Calculated properties

Calculations on monoclinic ordered CsNa0.5Li0.5GeF6 (C2) with r2SCAN meta-GGA yield a conduction-band effective mass of 0.64 m_e.
With N12, we obtain for a sheet of V2O5 (P21/c) (1 layer) a conduction-band effective mass of 0.83 m_e.
Calculations on scheelite-type LuVO4 (I41/a) with LAK yield a conduction-band effective mass of 2.18 m_e.
With HISS, we obtain for triclinic GaS2 (P-1) a conduction-band effective mass of 0.42 m_e.